First-principles data

Crystal, Space group, Case, Functional, Remark, Result
gold, "Fm-3m, cubic", "F bound to a monovacancy, F coordinated by 12 Au", r2SCAN, not checked against measurements, "binding energy of interstitial F to the vacancy (positive if they attract, without zero-point energy) 1.35 eV"
Pd, Fm-3m, "F trapped at a vacancy, F next to 12 Pd", r²SCAN+rVV10 on rescaled r²SCAN geometries, "not checked against measurements; run without spin, though r2SCAN would give the crystal moments", "binding energy of interstitial F to the vacancy (positive if they attract, without zero-point energy) 2.48 eV; binding energy of interstitial F to the vacancy (positive if they attract, with zero-point energy from r2SCAN) 2.52 eV"